{"formula": "RuO2(110) on SrO2(001)", "xc": "r²SCAN+rVV10", "shortest nearest-neighbor distance across the interface [Å]": 1.99, "dipole-induced potential shift at the interface [eV]": 0.889}
{"formula": "CaAg(111) on AlSb(110)", "xc": "r²SCAN+rVV10", "shortest nearest-neighbor distance across the interface [Å]": 2.56, "dipole-induced potential shift at the interface [eV]": -1.14}
{"formula": "ZnSe(100) on cubic C(100)", "xc": "r²SCAN+rVV10", "shortest nearest-neighbor distance across the interface [Å]": 1.91}
{"formula": "Zr(10-10) on MgGeN2(100)", "xc": "r²SCAN+rVV10", "shortest nearest-neighbor distance across the interface [Å]": 2.02, "dipole-induced potential shift at the interface [eV]": 0.0522}